transition-state theory on r2SCAN+rVV10 gives the reaction [CH3O3S]* + Hf(NMe2)4 → NMe2* + [CH3O3S]Hf(NMe2)3 (Hf(NMe2)4 = tetrakis(dimethylamido)hafnium) at a full inhibitor layer of methanesulfonic acid (bound by MeSO3H + NH2* → CH3SO3* + NH3; 3.4 per nm²) on a-Si$_3$N$_4$ with 4.3 NH$_2$/nm² and 4.3 NH/nm² (supercell area 1.16 nm², p$_{gas}$ = 10 Pa) (remark: not checked against measurements; a higher saddle may lie on the way; an unconfirmed saddle; its edge-sharing tetrahedra may be unusually reactive; one patch of a glass that a learned potential made; the slab has a lower form; with estimated vibrations) a log10(A / s⁻¹) for the reaction from the adsorbed state at 250 °C of 13.1 and a lg(k/s⁻¹) for the reaction starting from the adsorbed state, 250 °C of -22.5.